DFT results

[PBEsol] La2NiP2 (space group P63/mmc), (10-14) surface, ISPIN = 1: surface energy per unit area = 1.10 J/m2
[strained cells' levels (r2SCAN, without spin-orbit coupling)] rhombohedral C60 polymer (C): conduction-band deformation potential = 1.3 eV
[HSE06] Al2GeTe (space group I-42d): calculated E_g^dir = 1.63 eV, calculated band gap with SOC = 1.47 eV
[r2SCAN] ZrRu3B (space group Pm-3m): modulus of elasticity in shear = 152 GPa, elastic modulus (E) = 379 GPa